Simulation summary

the reaction SiH3CH3* → SiH2CH3* + H* on Si-terminated IrSi(011) (axes b < a < c) precovered with 2.5 CH2CHCH2 per nm² (slab area 1.57 × 10⁻¹⁴ cm² per cell) was studied in r2SCAN+rVV10//rev-vdW-DF2 (remark: the same calculation in rev-vdW-DF2 missed its lab check on clean surfaces' barriers), where its ETS − EIS, with the adsorbed reactant as initial state equals 0.20 eV and its reverse activation barrier from the separately adsorbed products equals 2.55 eV.
Within RPBE//rev-vdW-DF2, AlH(CH3)2* → AlH(CH3)* + CH3* on Al-terminated NiAl(100) (remark: the saddle has no imaginary mode on a rigid slab; the top lies below the separated reactants or products) is found to have an ETS − EIS, with the adsorbed reactant as initial state of -0.01 eV and an apparent activation barrier, referenced to the gas-phase reactant of -1.48 eV.
the reaction Hf(HN(CH3)2)(NH2)(Cp)* → Hf(NH2)(Cp)* + HN(CH3)2* on Hf/N-terminated HfN(100) was studied in r2SCAN+rVV10//rev-vdW-DF2 (remark: the same calculation in rev-vdW-DF2 missed its lab check), where its ETS − EIS, with the adsorbed reactant as initial state equals 0.11 eV.
the reaction SiHCl* → SiCl* + H* on Rh(100) was studied in optB88-vdW//rev-vdW-DF2 (remark: the same calculation in rev-vdW-DF2 missed its lab check; the saddle is mainly another motion than the bond's breaking), where its ETS − EIS, with the adsorbed reactant as initial state equals 0.25 eV.
decomposition of adsorbed CHC(C)O to adsorbed CCO and adsorbed CH on Al/Ru-terminated RuAl(110) was studied in RPBE//rev-vdW-DF2, where its ETS − EIS, with the adsorbed reactant as initial state equals 0.15 eV.
the surface reaction N2H4(ads) → 2 NH2(ads) on Ir(111) with PF3 preadsorbed at a coverage of 2.9 nm⁻² (slab area 1.03 × 10⁻¹⁴ cm² per cell) was studied in rev-vdW-DF2 (remark: this method missed its lab check on clean surfaces' barriers; the barrier may be too low, as DFT didn't follow the whole path), where its ETS − EIS, with the adsorbed reactant as initial state equals 0.31 eV, its reverse activation barrier from the separately adsorbed products equals 1.32 eV and its coverage-induced shift of the transition-state energy from its clean-surface value, both relative to the gas phase equals 0.01 eV.
Within rev-vdW-DF2, Co(CH2CHCH2)(CO)3* → Co(CO)3* + CH2CHCH2* on Co(0001) (remark: this method missed its lab check; a ligand is bound by another atom than usual; it probably has a faster way to split) is found to have an ETS − EIS, with the adsorbed reactant as initial state of 0.27 eV.
Within RPBE//rev-vdW-DF2, the reaction MoO2Br2* → MoO2Br* + Br* on Si-terminated Mo3Si(110) precovered with 8.9 Si per nm² (1.35 nm² cell) is found to have an ETS − EIS, with the adsorbed reactant as initial state of 0.09 eV, an apparent activation barrier, referenced to the gas-phase reactant of -0.83 eV and a coverage-induced shift of the transition-state energy from its clean-surface value, both relative to the gas phase of 0.24 eV.
the reaction Ru(CO)5* → Ru(CO)4* + CO* on Ru(0001) precovered with 7.5 NH per nm² (1.59 nm² cell) was studied in r2SCAN+rVV10//rev-vdW-DF2 (remark: the same calculation in rev-vdW-DF2 missed its lab check on clean surfaces' barriers; a ligand is bound by another atom than usual; an adsorbed state may be short-lived; it may split as it lands; the layer has a lower arrangement that the search missed), where its ETS − EIS, with the adsorbed reactant as initial state equals 0.10 eV.
Within rev-vdW-DF2, the reaction Al(CH3)2F* → Al(CH3)F* + CH3* on Al-terminated D023-ZrAl3(110) (remark: this method missed its lab check) is found to have an ETS − EIS, with the adsorbed reactant as initial state of 0.00 eV and an apparent activation barrier, referenced to the gas-phase reactant of -1.52 eV.
Al(C2H5)Cl* → AlCl* + C2H5* on Al-terminated Ni2Al3(10-11) was studied in RPBE//rev-vdW-DF2 (remark: the barrier may be too low, as DFT didn't follow the whole path), where its ETS − EIS, with the adsorbed reactant as initial state equals 0.44 eV.
Within RPBE//rev-vdW-DF2, the reaction SiH3CH3* → CH3* + SiH3* on Si-terminated hexagonal MoSi2(10-11) (remark: the reactant is unbound in this method, so this means little) is found to have an ETS − EIS, with the adsorbed reactant as initial state of 1.93 eV.
the reaction Ti(C6H6)2* → Ti(cyclo[CCHCHCHCHCH])(C6H6)* + H* on Si-terminated C54-TiSi2(111) precovered with 7.7 CH3 per nm² (slab area 1.82 × 10⁻¹⁴ cm² per cell) was studied in RPBE//rev-vdW-DF2 (remark: the surface itself rearranges; the layer rearranges into a higher form than its reference, and a lower one may exist; the barrier may be too low, as DFT didn't follow the whole path; the reactant is unbound in this method, so this means little), where its ETS − EIS, with the adsorbed reactant as initial state equals 4.13 eV.
Mo(HI)(NH)I* → Mo(NH)I* + HI* on the Mo/N-terminated β-Mo2N(001) surface was studied in optB88-vdW//rev-vdW-DF2 (remark: the same calculation in rev-vdW-DF2 missed its lab check; the program warned about an electronic state), where its ETS − EIS, with the adsorbed reactant as initial state equals 0.03 eV.
Within r2SCAN+rVV10//rev-vdW-DF2, the surface reaction Mo(CH2CHCHCH2)3_ads → Mo(CH2CHCHCH2)2(CH2CHCHCH)_ads + H_ads on Mo(110) with 9.1 × 10¹⁴ cm⁻² of preadsorbed NH (slab area 1.75 × 10⁻¹⁴ cm² per cell) (remark: the same calculation in rev-vdW-DF2 missed its lab check on clean surfaces' barriers; an adsorbed state may be short-lived; the layer has a lower arrangement that the search missed; the barrier may be too low, as DFT didn't follow the whole path) is found to have an ETS − EIS, with the adsorbed reactant as initial state of 0.97 eV.
Within rev-vdW-DF2, the reaction Ni(Me-amd)2* → Ni(Me-amd)* + Me-amd* on Ni/Si-terminated NiSi(111) precovered with 5.2 Cl per nm² (1.54 nm² cell, Me-amd: N,N'-dimethylacetamidinate) (remark: this method missed its lab check on clean surfaces' barriers; the layer rearranges into a higher form than its reference, and a lower one may exist; the saddle has no imaginary mode on a rigid slab; the surface itself rearranges; the search may have missed a lower arrangement of the layer) is found to have an ETS − EIS, with the adsorbed reactant as initial state of 0.11 eV.
the reaction Co(iPr-amd)2* → Co(iPr-amd)* + iPr-amd* on Co/Si-terminated CoSi2(110) (iPr-amd: N,N'-diisopropylacetamidinate) was studied in rev-vdW-DF2 (remark: this method missed its lab check; the surface itself rearranges; DFT didn't follow the whole path; further bonds break past the saddle), where its ETS − EIS, with the adsorbed reactant as initial state equals 0.55 eV and its apparent activation barrier, referenced to the gas-phase reactant equals -2.21 eV.
Within r2SCAN+rVV10//rev-vdW-DF2, the reaction Al(CH3CH(CH2)CH3)2(Me-amd)* → Al(CH3CH(CH2)CH3)2* + Me-amd* on Al/Cu-terminated θ-CuAl2(101) (Me-amd: N,N'-dimethylacetamidinate) (remark: the same calculation in rev-vdW-DF2 missed its lab check) is found to have an ETS − EIS, with the adsorbed reactant as initial state of 0.31 eV and an apparent activation barrier, referenced to the gas-phase reactant of -1.48 eV.
Within r2SCAN+rVV10//rev-vdW-DF2, the elementary step SiH3N(CH3)2(ads) → SiH2N(CH3)2(ads) + H(ads) on CH2CHCH2-precovered (2.9 nm⁻²) δ-Ni2Si(100) with Ni termination, indexed in the b < a < c setting (slab area 1.05 × 10⁻¹⁴ cm² per cell) (remark: the same calculation in rev-vdW-DF2 missed its lab check on clean surfaces' barriers; the layer rearranges into a higher form than its reference, and a lower one may exist; it may split as it lands; the top lies below the separated reactants or products) is found to have an ETS − EIS, with the adsorbed reactant as initial state of -0.14 eV.
the elementary step Si3H8* → SiH3SiH2SiH2* + H* on CoSi(100) (Co/Si termination, CH2CHCH2 precoverage 3.4 nm⁻²) (slab area 1.17 × 10⁻¹⁴ cm² per cell) was studied in rev-vdW-DF2 (remark: this method missed its lab check on clean surfaces' barriers; the layer rearranges into a higher form than its reference, and a lower one may exist; it may split as it lands), where its ETS − EIS, with the adsorbed reactant as initial state equals 0.06 eV.
Within r2SCAN+rVV10//rev-vdW-DF2, the reaction NiO(tmeda)* → Ni(tmeda)* + O* on Ni(111) (tmeda: tetramethylethylenediamine) (remark: the same calculation in rev-vdW-DF2 missed its lab check; the saddle has no imaginary mode on a rigid slab; the top lies below the separated reactants or products) is found to have an ETS − EIS, with the adsorbed reactant as initial state of -0.10 eV.
Within RPBE//rev-vdW-DF2, CH2CH(ads) → C2H2(ads) + H(ads) on HfSi(210) (Si termination, b < c < a setting) is found to have an ETS − EIS, with the adsorbed reactant as initial state of 1.15 eV.
Within rev-vdW-DF2, the reaction Rh(CH2CHCH2)(CO)2* → Rh(CO)2* + CH2CHCH2* on Si-terminated MnP-type RhSi(011) (axes b < a < c) precovered with 3.8 CH2CHCH2 per nm² (slab area 1.58 × 10⁻¹⁴ cm² per cell) (remark: this method missed its lab check on clean surfaces' barriers; the layer has a lower arrangement that the search missed; the saddle has no imaginary mode on a rigid slab; the surface itself rearranges) is found to have an ETS − EIS, with the adsorbed reactant as initial state of 0.45 eV and a coverage-induced shift of the transition-state energy from its clean-surface value, both relative to the gas phase of 1.41 eV.
Within rev-vdW-DF2, the reaction CH3CH* → CH3* + CH* on Al/Cu-terminated η2-CuAl(001) (axes b < c < a) (remark: this method missed its lab check) is found to have an ETS − EIS, with the adsorbed reactant as initial state of 2.06 eV.